Computed values

monoclinic AlInNa2Te4 in Pc, no. 7
functional: r2SCAN+rVV10
E_form: -0.75 eV per atom

monoclinic S2Sb in C2/m, no. 12
functional: r2SCAN+rVV10
E_form: -0.26 eV per atom

rhombohedral GeO6Pb2Zr in R3m, no. 160
functional: r²SCAN
cell volume per atom: 12.8 Å^3/atom

Be2(NH3)B4N4F4 in R3
functional: r2SCAN+rVV10
crystallographic density Dx: 1.96 g/cm3
energy relative to competing phases: 16 meV per atom
atomisation energy per atom: 5.61 eV per atom